Simulation summary

a-InGaZnO4 at a low density of 5.24 g/cm³, Zn atom (bonded to 5 O; to 4 O without the defect; 3.79 Å from the defect) at an O vacancy (charge +2; the missing O was bonded to 1 In, 2 Ga and 1 Zn; nearest metals Ga at 1.9 Å, Ga at 2.0 Å, Zn at 2.1 Å, In at 2.5 Å and Zn at 3.7 Å) / r2SCAN (remark: such values missed their lab check; a learned potential made the glass; includes a lasting rearrangement of the glass) / C_Q(⁶⁷Zn) -27.5 MHz / EFG asymmetry parameter η 0.25